Computed values

Q: What does HSE give for the (110) surface of MoPt (Pmma) (5.8 Å film)?
A: The work function is 4.5 eV.

Q: What does r²SCAN give for a (10-10)-oriented surface of Ni3Sr2 (#164) (3.5 Å thin film)?
A: The work function is 3.1 eV.

Task: estimate the GGA-PBEsol result for a (110)-oriented surface of RhRuZr4 (#123) (9.3 Å thin film).
Answer: work function 3.9 eV

Task: estimate the r²SCAN result for a (110)-oriented surface of Al2RhIr (#225) (8.4 Å thin film).
Answer: work function 5.0 eV

Q: What does r²SCAN+D3(BJ) give for a (100)-oriented surface of PtSbSe (#31) (10.2 Å thin film)?
A: The work function is 4.8 eV.

Q: What does HSE give for a (110)-oriented surface of AlAg4Au5 (#123) (4.2 Å thin film)?
A: The work function is 4.6 eV.

Q: What does HSE give for a (110)-oriented surface of ZnSc3N (#63) (6.3 Å thin film)?
A: The work function is 2.9 eV.

Task: estimate the r²SCAN result for a film with its surfaces parallel to the (001) planes of NbGe (~10 Å thick, outermost Nb replaced by Ta).
Answer: work function 4.2 eV